| Crystal | Symmetry | System | measured | Theory | Remark | Result |
|---|---|---|---|---|---|---|
| SnCuZr | P63mc | - | - | r2SCAN-L | - | electronic DOS in a window of about ±0.2 eV centered on the Fermi energy 0.376 states/eV per atom |
| Al2CuNi | R3m | - | - | LDA | - | electronic DOS in a window of about ±0.2 eV centered on the Fermi energy 0.429 states/eV per atom; Fermi-surface average of vF 5.225 10⁵ m/s |
| nickel disilicide | Pnnm | - | NiSi2 (Fm-3m): formation enthalpy -85.8 kJ/mol, or -0.296 eV/atom | LDA | doubtful: it includes the strain energy of another functional's geometry | formation enthalpy -0.3 eV per atom |
| NaLaTiO4 | P4/nmm | - | - | N12 | - | calculated Eg^dir 2.312 eV |
| Y2Ge2O7 | C2/m | - | - | r2SCAN | - | Γ-point frequency of the computational cell's topmost phonon branch 964.1 1/cm |
| La4Pd3O8 | I4/mmm | +0.8% biaxial strain in the (001) plane | - | HSE06 | - | electronic DOS in a window of about ±0.4 eV centered on the Fermi energy 0.132 states/eV per atom; elastic strain energy 2.433 meV/atom; ⟨σ∥⟩ (tension positive) 3.303 GPa |
| CdCu2GeSSe3 | Cm | - | - | HSE06 | - | calculated energy gap 1.1 eV |
| RuYRbH6 | F-43m | - | - | MACE-MPA-0 (machine-learned potential) | - | min. optical phonon freq. at Γ (imag. as negative) 96.06 1/cm |
| Pt4Hf | I4/m | - | - | PBEsol | - | electronic DOS in a window of about ±0.2 eV centered on the Fermi energy 0.982 states/eV per atom; shear modulus (VRH average) 81.50 GPa; VRH Young's modulus 220.7 GPa; elastic constant C11 360.4 GPa; elastic constant C12 184.5 GPa; elastic constant C13 211.2 GPa |
| ZnHf4C2P | P-6m2 | - | - | AM05 | - | electronic DOS in a window of about ±0.2 eV centered on the Fermi energy 0.515 states/eV per atom |
| delafossite copper indium oxide | R-3m | +0.75% uniaxial strain parallel to [11-20] | - | TPSS | - | calculated energy gap 0.4 eV |
| Ta2ZrMoSi2 | Fmm2 | - | - | vdW-DF3-opt2 | - | volume per atom 16 A^3/atom |
| RhCuAl | P-3m1 | - | - | rVV10 | doubtful: it includes the strain energy of another functional's geometry | formation enthalpy -0.5 eV per atom |
| Hf2Te | I4/mmm | on the lattice of Ti2Te | - | r2SCAN | - | bulk resistivity at room temperature 14 μΩ-cm |
| NbV2CN2 | Amm2 | - | - | PBEsol | - | formation enthalpy -0.9 eV per atom |
| Al4B2N4AsP | Cm | - | - | PBEsol | - | incompressibility 175 GPa |
| ordered Mg0.25Zn0.75S0.5Se0.5 | P3m1 | lattice parameters set to CdZn3S2Se2 values | - | HSE06 | - | calculated Eg^dir 2.638 eV |
| Y2TeSe3 | P-4m2 | - | - | MS1 | doubtful: it includes the strain energy of another functional's geometry | formation enthalpy -1.6 eV per atom |
| Y2Sc3In2N7 | R3m | -4.5% biaxial strain in the (0001) plane | - | PBEsol | - | min. optical phonon freq. at Γ (imag. as negative) 64.76 1/cm |
| RuIr | P4/mmm | - | - | PBEsol | - | θD from the mean sound velocity 512.5 K |
| ordered In0.25Ga0.75P0.25Sb0.75 | P3m1 | - | - | PBEsol | without LO-TO splitting | highest Γ-point phonon frequency 332 1/cm |
| HfZnF6 | Fm-3m | - | - | PBEsol | - | volume per atom 16 A^3/atom |
| MoTiW2S8 | Pmm2 | - | - | rVV10 | - | incompressibility 57 GPa |
| NiTi2 | I4/mmm | lattice parameters set to Ti2Pd values | - | HSE06 | - | electronic DOS in a window of about ±0.2 eV centered on the Fermi energy 0.620 states/eV per atom; Fermi-surface average of vF 4.552 10⁵ m/s |